DFT results

formula; symmetry; case; theory; average volume per atom [Å³ per atom]
trigonal ordered Sn0.25Ge0.125Si0.625; No. 156; (0001)-plane biaxial strain: -0.8%; DFT (r2SCAN); 23.6